tantalum hemicarbide (Ta2C) [No. 164], vacancy-mediated Y diffusion, on Ta's site, paired with a vacancy of Ta | DFT-r2SCAN | magnetic moment of Y at the transition state: 0.12 μ_B | saddle-point relaxation volume: 5.0 Å³ | d_min(Y-C) at the TS: 2.34 angstrom | d_min(Y-Ta) at the TS: 2.88 angstrom